First-principles data

crystal  symmetry  case  theory  superconducting transition temperature from anisotropic Eliashberg theory in r2SCAN, including any correction for spin-orbit coupling [K]
Y5ZrN4  C2/m  -  anisotropic Eliashberg theory in r²SCAN  0.0
intermetallic Mg₂ZrIn₃  P4/mmm, no. 123  spin-orbit: if heavy  anisotropic Eliashberg theory in r²SCAN  2.2
intermetallic Zr₉TiIn₂  P4/mmm, no. 123  -  anisotropic Eliashberg theory in r²SCAN  4.0
intermetallic Ti₃MoAl₂  P3̄m1, no. 164  -  anisotropic Eliashberg theory in r²SCAN  0.0